Computed values

baddeleyite-type HfO₂, O vacancy complexed with interstitial H (V_O–Hᵢ), O site with Hf coordination number 3 and average bond distance 2.08 Å, supercell moment 1 μB for charge 0, 0 μB for charge -1, metastable atomic arrangement for charge -1; HISS (remark: one charge is never the lowest (negative U); the host also self-traps holes; such values missed their lab check); vertical emission energy for recombination of a valence band hole with the defect in charge state -1 4.12 eV
zinc blende SiGe, Ag incorporated on the Si sublattice (Ag_Si), ordered compound, not a random alloy, M_tot(q = +1) = 2 μB, M_tot(q = 0) = 1 μB; HISS (remark: the spin is unsure; such values missed their lab check); classical (Franck-Condon) emission energy for radiative electron capture at charge +1 1.03 eV; vertical excitation energy from the defect level to the CBM, initial charge state 0 1.17 eV; vertical emission energy for recombination of a valence band hole with the defect in charge state 0 0.18 eV; vertical hole photoionization energy of the defect in charge state +1 0.32 eV
HfSiO₄ (#141), Ti incorporated on the Hf sublattice (Ti_Hf), spin state with total moment 1 μB for defect charge +1 and 0 μB for defect charge 0; HISS (remark: such values missed their lab check); classical (Franck-Condon) emission energy for radiative electron capture at charge +1 5.86 eV; vertical hole photoionization energy of the defect in charge state +1 2.35 eV
4H-SiC, Sc incorporated on the Si sublattice complexed with vanadium incorporated on the Si sublattice, kk configuration on Si sites, total magnetic moment 0 μ_B for q = 0 and 1 μ_B for q = -1, metastable configuration for q = 0; HSE06 (remark: such energies were too low in their lab check); classical (Franck-Condon) emission energy for radiative electron capture at charge 0 1.20 eV; vertical excitation energy from the defect level to the CBM, initial charge state -1 1.92 eV; vertical emission energy for recombination of a valence band hole with the defect in charge state -1 1.22 eV; vertical hole photoionization energy of the defect in charge state 0 1.94 eV
wurtzite GaN (P63mc), In on Ga's site next to a vacancy of Ga, net spin 3 μB at charge 0 and 2 μB at charge -1; DD-r2SCAN (remark: the spin is unsure; such values missed their lab check); classical (Franck-Condon) emission energy for radiative electron capture at charge 0 1.43 eV; vertical excitation energy from the defect level to the CBM, initial charge state -1 2.61 eV; vertical emission energy for recombination of a valence band hole with the defect in charge state -1 1.09 eV; vertical hole photoionization energy of the defect in charge state 0 2.26 eV
bixbyite In₂O₃ (#206), interstitial N (Nᵢ), total magnetic moment 1 μB for q = +4 and 0 μB for q = +3, metastable configuration at q = +3; r2SCAN (remark: the same atoms are lower as another defect; one charge would lose its carrier to a band; such energies were too low in their lab check); classical (Franck-Condon) emission energy for radiative electron capture at charge +4 0.53 eV
HfZrO₄ (#7), S incorporated on the O sublattice (S_O), O position, neighbour shell 2 Hf + 1 Zr averaging 2.11 Å, spin moment 0 μB at q = +4, 1 μB at q = +3, metastable at q = +4; r2SCAN (remark: it has rearranged away from the named sites; one charge is never the lowest (negative U); such energies were too low in their lab check); classical (Franck-Condon) emission energy for radiative electron capture at charge +4 1.73 eV
antiferrodistortive SrTiO₃, Hg incorporated on the Ti sublattice (Hg_Ti), spin state with total moment 1 μB for defect charge -1 and 0 μB for defect charge -2; r2SCAN (remark: one charge is never the lowest (negative U); depends on the cell's size; may include a distortion of the host itself; such energies were too low in their lab check); classical (Franck-Condon) emission energy for radiative electron capture at charge -1 0.79 eV; vertical hole photoionization energy of the defect in charge state -1 1.52 eV
α-quartz SiO2 (P3221), Ge on Si's site next to Sn on Si's site, net spin 0 μB at charge 0 and 1 μB at charge -1; DD-r2SCAN (remark: the same atoms are lower as another defect; such values missed their lab check); classical (Franck-Condon) emission energy for radiative electron capture at charge 0 0.82 eV; vertical excitation energy from the defect level to the CBM, initial charge state -1 4.94 eV; vertical emission energy for recombination of a valence band hole with the defect in charge state -1 5.64 eV; vertical hole photoionization energy of the defect in charge state 0 9.76 eV
baddeleyite (ZrO₂), native Zr interstitial (Zrᵢ), spin state with total moment 1 μB for defect charge +1 and 0 μB for defect charge 0; DD-r2SCAN (remark: the host also self-traps holes; such values missed their lab check); vertical emission energy for recombination of a valence band hole with the defect in charge state 0 4.41 eV; vertical hole photoionization energy of the defect in charge state +1 5.67 eV
hexagonal La₂O₃ (#164), Ge incorporated on the La sublattice (Ge_La), spin state with total moment 0 μB for defect charge +1 and 1 μB for defect charge 0; DD-r2SCAN (remark: one charge is never the lowest (negative U); the host also self-traps holes; such values missed their lab check); vertical emission energy for recombination of a valence band hole with the defect in charge state 0 2.46 eV
θ-Al₂O₃, Al vacancy (V_Al), 4-coordinate Al site, mean Al–O bond length 1.77 Å, spin-only moments 3 μB (charge 0) and 2 μB (charge -1); HSE06 (remark: the spin is unsure; such energies were too low in their lab check); classical (Franck-Condon) emission energy for radiative electron capture at charge 0 3.88 eV; vertical hole photoionization energy of the defect in charge state 0 2.70 eV
cubic Y2O3 (Ia-3), vanadium (V, which isn't a vacancy) on Y's site, on the Y site with 6 O neighbours at a mean 2.28 Å, net spin 0 μB at charge +2 and 1 μB at charge +1; HISS (remark: such values missed their lab check); classical (Franck-Condon) emission energy for radiative electron capture at charge +2 2.85 eV; vertical excitation energy from the defect level to the CBM, initial charge state +1 5.82 eV
rutile TiO₂ (#136), Re incorporated on the Ti sublattice (Re_Ti), spin state with total moment 0 μB for defect charge +3 and 1 μB for defect charge +2; HSE06 (remark: depends on the cell's size; such energies were too low in their lab check); classical (Franck-Condon) emission energy for radiative electron capture at charge +3 0.55 eV; vertical excitation energy from the defect level to the CBM, initial charge state +2 2.53 eV
zinc blende BN, B vacancy (V_B), spin state with total moment 1 μB for defect charge -2 and 0 μB for defect charge -3; HSE06 (remark: such energies were too low in their lab check); classical (Franck-Condon) emission energy for radiative electron capture at charge -2 1.71 eV; vertical excitation energy from the defect level to the CBM, initial charge state -3 2.77 eV; vertical emission energy for recombination of a valence band hole with the defect in charge state -3 3.01 eV; vertical hole photoionization energy of the defect in charge state -2 4.08 eV
zinc blende CdTe (#216), Sb incorporated on the Cd sublattice (Sb_Cd), spin state with total moment 1 μB for defect charge +2 and 0 μB for defect charge +1; DD-r2SCAN (remark: such values missed their lab check); classical (Franck-Condon) emission energy for radiative electron capture at charge +2 1.37 eV; vertical hole photoionization energy of the defect in charge state +2 0.43 eV
diamond-cubic Ge (Fd-3m), Ga on Ge's site next to S on Ge's site, net spin 0 μB at charge +1 and 1 μB at charge 0; HISS (remark: such values missed their lab check); classical (Franck-Condon) emission energy for radiative electron capture at charge +1 0.20 eV; vertical excitation energy from the defect level to the CBM, initial charge state 0 0.29 eV; vertical emission energy for recombination of a valence band hole with the defect in charge state 0 0.77 eV; vertical hole photoionization energy of the defect in charge state +1 0.86 eV
cubic ZnSe, Se-on-Zn antisite (Se_Zn), spin state with total moment 1 μB for defect charge +1 and 0 μB for defect charge 0; HSE06 (remark: such energies were too low in their lab check); classical (Franck-Condon) emission energy for radiative electron capture at charge +1 1.31 eV; vertical excitation energy from the defect level to the CBM, initial charge state 0 2.24 eV; vertical emission energy for recombination of a valence band hole with the defect in charge state 0 0.18 eV; vertical hole photoionization energy of the defect in charge state +1 1.11 eV